Q: What does LAK on r2SCAN geometries give for an O atom (bonded to 3 In and 1 Ga; to 2 In and 1 Ga without the defect; 2.85 Å from the defect) at an O vacancy holding two H (charge 0; as two H on metals; the missing O was bonded to 1 In, 1 Ga and 2 Zn; nearest metals Ga at 1.9 Å, Zn at 2.1 Å, Zn at 3.1 Å, In at 3.3 Å and In at 3.4 Å) in a-InGaZnO$_{4}$ model prepared by cooling at 270 K/ps (remark: such values missed their lab check; a learned potential made the glass; includes a lasting rearrangement of the glass; the sign means little, as η is near 1)?
A: The ¹⁷O C_Q is -3.16 MHz.